formula; symmetry; system; method; result
La2AuZnSi2(11-20) slab; P-6m2; 4.3 Å film; DFT-PBEsol; density of states within about 0.2 eV of the Fermi level 0.873 states/eV per atom
Fe2Co3Pd3(11-20) slab; P3m1; 6.6 Å film; DFT (r2SCAN); "density of states within about 0.2 eV of the Fermi level 0.618 states/eV per atom; spin polarisation near the Fermi level -49.00 %; largest spin moment on one atom 3.341 μB"